Calculated properties

[r²SCAN] TiTa5C2N (space group Cm), (13-1)-oriented surface: surface formation energy = 2.49 J/m^2
[r²SCAN] KSn2I4Br (space group I4/mcm), (102)-oriented surface: surface formation energy = 0.09 J/m^2
[r²SCAN] Pt3Ga2Si4 (space group I4/mmm), (102) surface: surface formation energy = 1.09 J/m^2
[r²SCAN] Ni4GeAs (space group Pnma), (001)-oriented surface, non-spin-polarized: surface formation energy = 1.31 J/m^2
[r²SCAN] La4Pd6O19 (space group I23), (301)-oriented surface: surface formation energy = 1.37 J/m^2
[r²SCAN] Co3Ge2 (space group R-3m), (10-11) surface: surface formation energy = 1.40 J/m^2
[r²SCAN] SrBiAlTiO6 (space group R3), (10-14) surface: surface formation energy = 1.28 J/m^2
[r²SCAN] Sr2CrWO6 double perovskite (space group I4/m), (001)-oriented surface: surface formation energy = 1.31 J/m^2